Simulation summary

Within HSE06, the (100) surface of YPd3Au4 (Immm) (5.9 Å film) is found to have a computed band gap of 0.00 eV.

Within r2SCAN, the (10$\bar{1}$0) facet of Y$_{6}$MnSn$_{2}$ (P$\bar{6}$2m) (14.0 Å thin film) is found to have a computed band gap of 0.00 eV.

Within N12-SX, an isolated sheet of Pt$_{3}$SeS$_{5}$ (Cm) (1-layer) is found to have a computed band gap of 2.74 eV.

Within PBEsol, a film, in (11$\bar{2}$0) orientation, of TiVC$_{2}$ (roughly 7 angstroms thick, using the ordered phase's crystallographic axes) is found to have a computed band gap of 0.00 eV.

Within r2SCAN, the (10$\bar{1}$0) facet of Li$_{4}$SrBi$_{2}$ (R$\bar{3}$m) (4.1 Å thin film) is found to have a computed band gap of 0.00 eV.

BeCu$_{2}$Cl$_{4}$ (I$\bar{4}$2m) was studied in M06-SX, where its computed band gap equals 4.40 eV.

Within r2SCAN, the (101) facet of Zr$_{4}$GaSi (P4/mcc) (4.1 Å thin film) is found to have a computed band gap of 0.00 eV.

The (100) facet of ZrNb$_{2}$C$_{2}$ (Immm) (8.1 Å thin film) was studied in HSE06, where its computed band gap equals 0.00 eV.